Calculated properties

SrFeRhAs2 (strontium iron rhodium arsenide) in I-4m2 | r2SCAN+rVV10 | DOS within ~0.4 eV of EF: 0.467 states/eV per atom
Sc6Ga2O (scandium gallium oxide) in Fm-3m, neutral Ga_Sc center, 36-atom supercell | optB86b-vdW | DOS within ~0.4 eV of EF: 0.958 states/eV per atom
Pt2Ni4Al5Ga in I4mm, close pair | HSE06 | DOS within ~0.4 eV of EF: 0.301 states/eV per atom
Y2PtN2 (yttrium platinum nitride) in I4/mmm, C_N center, on 1 of 10 sublattice sites | r2SCAN | DOS within ~0.4 eV of EF: 0.234 states/eV per atom
CaCu2AlS4 (calcium copper aluminum sulfide) in I-42m, Ga_Al center, on 1 of 4 sublattice sites | r2SCAN+D3(BJ)-ATM | DOS within ~0.4 eV of EF: 0.340 states/eV per atom
NbRu2Al in Fm-3m | LDA | DOS within ~0.4 eV of EF: 0.134 states/eV per atom
YAuGa6 in P4/mmm, neutral Y-on-Ga antisite (next to 5 Ga), 32-atom cell | PBEsol | DOS within ~0.4 eV of EF: 0.329 states/eV per atom
Y8BTe4Se3 in R-3m, I_Te center (site 1 of 2), on 1 of 8 sublattice sites | HSE12s | DOS within ~0.4 eV of EF: 0.324 states/eV per atom
TaW3SSe7 in Cm, neutral W_Se center (site 1 of 7), 24-atom supercell | vdW-DF-cx | DOS within ~0.4 eV of EF: 0.422 states/eV per atom
Ag2MnSnS4 (silver manganese tin sulfide) in I-42m | PBEsol | DOS within ~0.4 eV of EF: 0.152 states/eV per atom | degree of spin polarisation around EF: 47.37 % | largest atomic spin magnetic moment: 4.034 Bohr magnetons
TiNb5Ge3 (titanium niobium germanide) in R3 | r2SCAN | DOS within ~0.4 eV of EF: 0.528 states/eV per atom
Ag3Zn3In intermetallic in P63/m | PBEsol | DOS within ~0.4 eV of EF: 0.241 states/eV per atom
MoSi7C8 in P3m1 | r2SCAN+rVV10 | DOS within ~0.4 eV of EF: 0.113 states/eV per atom
AgCu5P (silver copper phosphide) in P4/mmm, neutral Va_Ag center, 28-atom supercell | r2SCAN | DOS within ~0.4 eV of EF: 0.339 states/eV per atom
Sc2HfPd3Ge3 (scandium hafnium palladium germanide) in Amm2, neutral Sc_Pd center (4-fold site), 36-atom supercell | r2SCAN | DOS within ~0.4 eV of EF: 0.482 states/eV per atom
RuI3 (ruthenium(III) iodide) in P-31m | PBEsol | DOS within ~0.4 eV of EF: 1.006 states/eV per atom | largest atomic spin magnetic moment: 0.000 Bohr magnetons
AlB2-type HfB2 in P6/mmm, Na substituting for Hf, 1 in 8 | HSE06 | DOS within ~0.4 eV of EF: 0.113 states/eV per atom
Hf2Ge (hafnium germanide) in I4/mcm, Sc_Hf center, on 1 of 16 sublattice sites | r2SCAN | DOS within ~0.4 eV of EF: 0.454 states/eV per atom
MAX-phase Ti2GaN, Nb_Ti center, on 1 of 16 sublattice sites | PBEsol | DOS within ~0.4 eV of EF: 0.429 states/eV per atom
Pt2Al3 intermetallic in P-3m1, Nb_Al center (6-fold site), on 1 of 18 sublattice sites | rev-vdW-DF2 | DOS within ~0.4 eV of EF: 0.270 states/eV per atom
V3Si (trivanadium silicide) in C2, Zn_Si center, on 1 of 8 sublattice sites | HSEsol (remark: doubtful: the cells may differ in a second way, such as a distortion that only some of them made, so their differences needn't come from the stated change) | DOS within ~0.4 eV of EF: 0.490 states/eV per atom
HfGe2 in P3212, Ta substituting for Hf, 1 in 9 | HSE12 | DOS within ~0.4 eV of EF: 0.258 states/eV per atom
RuIn2 intermetallic in P4/mmm, Ag_In center, on 1 of 16 sublattice sites | vdW-DF3-opt2 | DOS within ~0.4 eV of EF: 0.494 states/eV per atom
B2 VRu, Bi_Ru center, on 1 of 16 sublattice sites | r2SCAN+rVV10 | DOS within ~0.4 eV of EF: 1.394 states/eV per atom
RuPtO4 (ruthenium platinum oxide) in P21/c, neutral N_i center, 24-atom supercell | HSE06 | DOS within ~0.4 eV of EF: 0.173 states/eV per atom
CaScSn6 in P4/mmm | HISS | DOS within ~0.4 eV of EF: 0.363 states/eV per atom
Sr2NiO3Cl in P4/nmm | PBEsol | DOS within ~0.4 eV of EF: 0.355 states/eV per atom | degree of spin polarisation around EF: 18.44 % | largest atomic spin magnetic moment: 0.625 Bohr magnetons
TaWS2Se2 in R3m, Te_Se center (next to 3 W), on 1 of 8 sublattice sites | r2SCAN+D3(BJ) (remark: doubtful: the average over energy may be far from the value at the Fermi level itself, and can even change the other way) | DOS within ~0.4 eV of EF: 0.336 states/eV per atom
Ga6Al2N5As3 in P1, neutral Va_N center (site 1 of 5), 32-atom supercell | SOGGA | DOS within ~0.4 eV of EF: 0.131 states/eV per atom
Hf3TiS4Se4 in P-3m1, neutral Se vacancy (next to 3 Hf), 36-atom cell | rVV10 | DOS within ~0.4 eV of EF: 0.389 states/eV per atom
TiTe2 (titanium ditelluride) in P63mc, neutral H_i center, 24-atom supercell | HSEsol | DOS within ~0.4 eV of EF: 0.264 states/eV per atom
Ba2Pt3CuGe4 (barium platinum copper germanide) in P-4m2 | LDA | DOS within ~0.4 eV of EF: 0.514 states/eV per atom